Computed values

A Zn atom (bonded to 5 O at 2.05 to 2.18 Å) in amorphous Ga-Zn oxide (Ga:Zn = 1:5) (defect-free, quenched sample 1) was studied in LAK on r²SCAN geometries (remark: such values missed their lab check; a learned potential made the glass), where its electric quadrupole interaction constant C_Q(⁶⁷Zn) equals 16.1 MHz.
Within LAK on r²SCAN geometries, a Zn atom (bonded to 4 O; 3.25 Å from the defect) at an O vacancy (charge 0; the missing O was bonded to 1 In and 3 Zn; nearest metals Zn at 1.6 Å, Zn at 1.8 Å, In at 1.9 Å, Zn at 3.1 Å and Zn at 3.2 Å) in amorphous In-Zn-O with In:Zn = 1:3 (remark: such values missed their lab check; a learned potential made the glass; it may ionize in a larger cell) is found to have an electric quadrupole interaction constant C_Q(⁶⁷Zn) of 15.8 MHz.
A Zn atom (bonded to 4 O; 3.35 Å from the defect) at an O vacancy holding two H (charge 0; as two H on metals; the missing O was bonded to 4 In; nearest metals In at 2.1 Å, In at 2.1 Å, In at 2.3 Å, In at 2.5 Å and In at 3.5 Å) in amorphous In-Zn-O with In:Zn = 1:1 was studied in r2SCAN meta-GGA (remark: such values missed their lab check; a learned potential made the glass; includes a lasting rearrangement of the glass), where its electric quadrupole interaction constant C_Q(⁶⁷Zn) equals 10.8 MHz and its asymmetry η_Q of the quadrupole coupling tensor equals 0.81.
Within LAK on r²SCAN geometries, a Zn atom (bonded to 4 O; 2.65 Å from the defect) at an O vacancy holding two H (charge +2; as one H on metal and a hydroxyl; the missing O was bonded to 2 In, 1 Ga and 1 Zn; nearest metals Ga at 1.7 Å, Zn at 2.0 Å, In at 2.6 Å, In at 2.9 Å and Ga at 3.1 Å) in amorphous InGaZnO4 of low density (5.53 g/cm³) (remark: such values missed their lab check; a learned potential made the glass) is found to have an electric quadrupole interaction constant C_Q(⁶⁷Zn) of 20.7 MHz.
A Zn atom (bonded to 4 O; 3.64 Å from the defect) at an O vacancy (charge +2; the missing O was bonded to 2 Ga and 1 Zn; nearest metals Zn at 2.6 Å, Ga at 3.0 Å, Zn at 3.1 Å, Ga at 3.1 Å and In at 3.1 Å) in amorphous 1:1:4 indium-gallium-zinc oxide was studied in LAK on r²SCAN geometries (remark: such values missed their lab check; a learned potential made the glass; includes a lasting rearrangement of the glass; the sign means little, as η is near 1), where its electric quadrupole interaction constant C_Q(⁶⁷Zn) equals -16.6 MHz.
A Zn atom (bonded to 5 O; 3.58 Å from the defect) at an O vacancy (charge 0; the missing O was bonded to 2 In and 2 Zn; nearest metals Zn at 1.7 Å, In at 1.7 Å, In at 2.3 Å, Zn at 3.0 Å and Ga at 3.5 Å) in amorphous 1:1:2 indium-gallium-zinc oxide was studied in r2SCAN meta-GGA (remark: such values missed their lab check; a learned potential made the glass; the structure isn't a minimum in HSE06), where its electric quadrupole interaction constant C_Q(⁶⁷Zn) equals -28.1 MHz and its asymmetry η_Q of the quadrupole coupling tensor equals 0.55.
Within r2SCAN meta-GGA, a Zn atom (bonded to 4 O; 3.11 Å from the defect) at an O vacancy holding one H (charge +1; as H on metal; the missing O was bonded to 2 Ga and 1 Zn; nearest metals Ga at 1.8 Å, Zn at 2.3 Å, Ga at 2.3 Å, Zn at 3.1 Å and Ga at 3.1 Å) in amorphous 1:3:6 indium-gallium-zinc oxide (remark: such values missed their lab check; a learned potential made the glass) is found to have an electric quadrupole interaction constant C_Q(⁶⁷Zn) of -22.1 MHz and an asymmetry η_Q of the quadrupole coupling tensor of 0.24.
A Zn atom (bonded to 4 O; 2.55 Å from the defect) at interstitial H (charge +1; as a hydroxyl; nearest metals Zn at 2.2 Å, Zn at 2.4 Å, Ga at 2.4 Å, Zn at 2.5 Å and Zn at 2.5 Å) in amorphous 1:3:2 indium-gallium-zinc oxide was studied in r2SCAN meta-GGA (remark: such values missed their lab check; a learned potential made the glass), where its electric quadrupole interaction constant C_Q(⁶⁷Zn) equals 34.2 MHz and its asymmetry η_Q of the quadrupole coupling tensor equals 0.36.
Within LAK on r²SCAN geometries, a Zn atom (bonded to 4 O; 3.58 Å from the defect) at interstitial H (charge -1; as a hydroxyl; nearest metals Zn at 2.5 Å, Zn at 2.5 Å, Zn at 2.6 Å, Zn at 2.6 Å and In at 2.7 Å) in amorphous In-Zn-O with In:Zn = 1:2 (remark: such values missed their lab check; a learned potential made the glass; it may ionize in a larger cell; metals trap two of the electrons, and in HSE06 such forms are almost never as stable as charge +1) is found to have an electric quadrupole interaction constant C_Q(⁶⁷Zn) of 21.0 MHz.
Within HSE06 on r²SCAN geometries, a Zn atom (bonded to 4 O; 3.87 Å from the defect) at interstitial H (charge +1; as a hydroxyl; nearest metals In at 2.5 Å, Ga at 2.7 Å, In at 2.7 Å, In at 2.9 Å and Ga at 2.9 Å) in amorphous 2:1:2 indium-gallium-zinc oxide (remark: such values missed their lab check; a learned potential made the glass) is found to have an electric quadrupole interaction constant C_Q(⁶⁷Zn) of 15.4 MHz.
A Zn atom (bonded to 4 O; 3.65 Å from the defect) at interstitial H (charge +1; as a hydroxyl; nearest metals Zn at 2.5 Å, In at 2.7 Å, In at 2.8 Å, In at 3.2 Å and In at 3.2 Å) in amorphous 2:1:1 indium-gallium-zinc oxide was studied in HSE06 on r²SCAN geometries (remark: such values missed their lab check; a learned potential made the glass; the sign means little, as η is near 1), where its electric quadrupole interaction constant C_Q(⁶⁷Zn) equals -27.1 MHz.
Within HSE06 on r²SCAN geometries, a Zn atom (bonded to 4 O; 3.70 Å from the defect) at an O vacancy holding one H (charge +1; as H on metal; the missing O was bonded to 4 In; nearest metals In at 1.9 Å, In at 2.3 Å, In at 2.3 Å, In at 2.4 Å and In at 3.8 Å) in amorphous In-Ga-Zn oxide (In:Ga:Zn = 5:1:6) (remark: such values missed their lab check; a learned potential made the glass) is found to have an electric quadrupole interaction constant C_Q(⁶⁷Zn) of 17.0 MHz.